C2H4(ads) → 2 CH2(ads) on Rh(111) by rev-vdW-DF2 (remark: this method missed its lab check) -> E_TS − E_IS, with the adsorbed reactant as initial state 1.23 eV, transition-state energy referenced to the vapor-phase reactant -0.03 eV
the gas-phase reaction TiCp2Me2 + H2O → TiCp2Me(OH) + CH4 by ωB97M-V//PBE0-D3(BJ) (remark: not checked against measurements; the barrier from the reactants' complex may be much higher) -> Δ‡H (one step, 298 K, from separated reactants) 89.9 kJ mol⁻¹, one-step free-energy barrier at T = 298 K and p = 1 bar, measured from the isolated reactants 139 kJ mol⁻¹, one-step free-energy barrier at T = 500 K and p = 1 bar, measured from the isolated reactants 172 kJ mol⁻¹, one-step free-energy barrier at T = 700 K and p = 1 bar, measured from the isolated reactants 206 kJ mol⁻¹
splitting of a free RuOF2 molecule into neutral RuOF and F fragments by ωB97M-V//ωB97X-D3(BJ) (remark: not checked against measurements; a ground state's spin is unsure) -> BDE(0 K) 4.13 eV
C atom adsorbed on Ru(0001) at an I precoverage of 5.9 nm⁻², cell cross-section 1.02 nm^2 by rev-vdW-DF2 (remark: this method missed its lab check on clean surfaces) -> formation energy (reference species: CH4(g), H2(g)) 1.78 eV, adsorption energy difference from the bare surface (positive if weaker) 0.67 eV
monoclinic zirconia (P21/c), Cl_O–V_Zr, minimum-energy configuration at every charge state by DFT-HSE06 (remark: its two charges lie on unlike sites or axes; not checked against measurements) -> Fermi level above E_V at which the stable charge state changes between -1 and -3, for a hydrostatic volume change of -1.5% 2.127 eV, Fermi level above E_V at which the stable charge state changes between -1 and -3, for a hydrostatic volume change of +1.5% 2.004 eV, Fermi level above E_V at which the stable charge state changes between -1 and -3, with -2% biaxial strain in the (001) plane 2.191 eV, Fermi level above E_V at which the stable charge state changes between -1 and -3, with +2% biaxial strain in the (001) plane 1.953 eV, defect level E(-1/-3) − E_v, uniaxially stressed along [100] to -1% strain 2.119 eV, defect level E(-1/-3) − E_v, uniaxially stressed along [100] to +1% strain 2.001 eV
bare monoclinic HfO2(001), Cl atom (in Cl3Ti; bonded to Ti, and to 2 Hf of the surface) of reacted TiCl4 (split into Cl3Ti (on Hf and O) and Cl (on Hf)), coverage 0.95 per nm² by r2SCAN ΔSCF on r2SCAN+rVV10 geometries (remark: its lab check passed, but had no case like this; the surface is metastable, as it has a lower form; other products may be lower) -> Cl 2p3/2 core ionization energy (relative to the vacuum level of the surface with no adsorbate, calibrated using one experimental peak) 205.49 eV
a-Ta2O5, reaction Ta-O + HF → Ta-F + H-O of one molecule with one Ta-O bond, one bond selected for low E_TS, r = 2.01 Å, CN(attacked Ta) = 5 O, CN(leaving O) = 3 Ta, θ(Ta–O–Ta) = 100° and 141° relative to the bond by rev-vdW-DF2 on r2SCAN+rVV10 geometries (remark: the same calculation in r2SCAN+rVV10 missed its lab check on reaction energies; a learned potential made the glass; the search is unsure in glasses with a metal; the attacked bond doesn't fully break) -> reaction energy relative to the gas-phase molecule and the pristine glass (negative = exothermic) -0.47 eV
MeOH adsorbate on a clean GaN(10-10) surface, coverage 1.01 × 10¹⁴ cm⁻², molecular state by r2SCAN+rVV10 (remark: at best metastable, as a reacted form is lower in r2SCAN+rVV10) -> surface preparation energy (distortion to the adsorption geometry) 0.08 eV, adsorbate contribution to the deformation energy 0.04 eV, interaction term of the adsorption energy, with adsorbate and surface in their deformed geometries -1.36 eV, nonlocal correlation contribution to the adsorption energy (dispersion) -0.20 eV, ΔE_ZPE on adsorption 0.07 eV, highest harmonic wavenumber of the adsorbate 3649 cm-1